First-principles data

Si: silicon with 3 H added and 1 Si removed, in charge state +1, structure 5aecdb
functional: r2SCAN meta-GGA
E_rel (start = 0): -3.71 eV